First-principles data

compound & symmetry & case & theory & volume [Å³ per atom] \\
\hline
Pd$_5$CuSn$_6$ & P$\bar{3}$m1, no. 164 & - & GGA-PBE & 20.5 \\
In$_5$Ga$_3$Se$_8$ & P3m1, no. 156 & - & rev-vdW-DF2 & 28.0 \\
MnFeNi$_2$ & Pmmm, no. 47 & (001)-plane biaxial strain: -1% & MEAM (force field) & 11.5 \\
RuTaO$_4$ & Cmmm, no. 65 & - & MACE-MPA-0 (machine-learned potential) & 11.6 \\